Calculated properties

[PBE] CaMn3Fe3GeP3 [P-6m2, no. 187]: mass density = 6.22 g/cm3, decomposition energy (negative if stable) = 108 meV atom⁻¹, cohesive energy = 4.34 eV atom⁻¹, density of states at the Fermi energy = 0.53 per eV per atom
[r2SCAN] Cu2FeSnSe4 [I-42m, no. 121]: mass density = 5.57 g/cm3, decomposition energy (negative if stable) = 15 meV atom⁻¹, cohesive energy = 3.59 eV atom⁻¹ [measured: density 5.63 g/cm³ (tetragonal, calculated from X-ray cell)]
[HSE06] BaUIr2 [R-3m, no. 166]: mass density = 11.85 g/cm3
[r2SCAN] antifluorite Na2S [Fm-3m, no. 225]: mass density = 1.88 g/cm3, decomposition energy (negative if stable) = -602 meV atom⁻¹, cohesive energy = 2.98 eV atom⁻¹ [measured: density 1.86 g/cm³ (printed as specific gravity), cohesive energy 207.4 kcal/mol, or 2.998 eV per atom (antifluorite)]
[r2SCAN] MgNi2B2 [I4/mmm]: mass density = 5.54 g/cm3, decomposition energy (negative if stable) = 87 meV atom⁻¹, cohesive energy = 4.94 eV atom⁻¹, density of states at the Fermi energy = 0.59 per eV per atom
[r2SCAN] GdPd2Si [Pnma]: mass density = 9.28 g/cm3, decomposition energy (negative if stable) = -18 meV atom⁻¹, cohesive energy = 5.18 eV atom⁻¹, density of states at the Fermi energy = 0.40 per eV per atom
[r2SCAN+U] O3-Na3Ni2SbO6: mass density = 5.17 g/cm3, decomposition energy (negative if stable) = -49 meV atom⁻¹
[r2SCAN+rVV10] BaThBr6 [C2/m]: mass density = 5.23 g/cm3, decomposition energy (negative if stable) = 46 meV atom⁻¹, cohesive energy = 4.33 eV atom⁻¹